{"formula": "RuB2-type OsB₂", "case": "C_B, dopant: C, 12.5%", "xc": "r²SCAN", "density of states within about 0.4 eV of the Fermi level [states/eV per atom]": 0.236}
{"formula": "rock salt TiN", "sg": "Fm3̄m", "case": "Sn_Ti, 1 of 16 replaced", "xc": "LAK", "density of states within about 0.4 eV of the Fermi level [states/eV per atom]": 0.364}
{"formula": "Sc₈P₃I₃", "sg": "P1̄", "case": "Te_I (site 1 of 2), 1 of 6 replaced", "xc": "PBE", "density of states within about 0.4 eV of the Fermi level [states/eV per atom]": 0.780}
{"formula": "FeNiP (iron nickel phosphide)", "sg": "P6̄2m", "case": "As_P (next to 3 Fe and 6 Ni), dopant: As, 11.1%", "xc": "PBE", "density of states within about 0.4 eV of the Fermi level [states/eV per atom]": 0.628, "spin polarisation near the Fermi level [%]": -49.84, "net spin moment of the cell [μB]": 11.02, "largest spin moment on one atom [μB]": 1.364}
{"formula": "intermetallic NiMg", "sg": "Pm3̄m", "case": "Pt_Ni, 1 of 16 replaced", "xc": "r2SCAN+rVV10", "density of states within about 0.4 eV of the Fermi level [states/eV per atom]": 0.441}
{"formula": "HfN", "sg": "P63/mmc", "case": "neutral N vacancy, under +1% of biaxial strain in the (0001) plane, 36-atom cell", "xc": "PBEsol", "density of states within about 0.4 eV of the Fermi level [states/eV per atom]": 0.256}
{"formula": "Ba3HfPb2O9", "sg": "P4/mmm", "xc": "PBEsol", "density of states within about 0.4 eV of the Fermi level [states/eV per atom]": 0.053}
{"formula": "TaHfSe4", "sg": "P-6m2", "case": "I substituting for Se (next to 3 Hf), 1 in 16", "xc": "PBE", "density of states within about 0.4 eV of the Fermi level [states/eV per atom]": 0.539}
{"formula": "LiPt2", "sg": "Fd-3m", "case": "Bi substituting for Li, 12.5% Bi", "xc": "LAK", "remark": "doubtful", "density of states within about 0.4 eV of the Fermi level [states/eV per atom]": 0.318}
{"formula": "In₄GaSb₅ (indium gallium antimonide)", "sg": "R3m", "case": "Te_Sb (site 1 of 5), dopant: Te, 20%", "xc": "LDA", "remark": "doubtful", "density of states within about 0.4 eV of the Fermi level [states/eV per atom]": 0.258}
{"formula": "intermetallic LuIn₃", "sg": "Pm3̄m", "xc": "LDA", "remark": "doubtful", "density of states within about 0.4 eV of the Fermi level [states/eV per atom]": 0.364}
{"formula": "MgIn3", "sg": "I4/mmm", "case": "Cd substituting for In (site 1 of 2), 1 in 27", "xc": "r²SCAN", "density of states within about 0.4 eV of the Fermi level [states/eV per atom]": 0.418}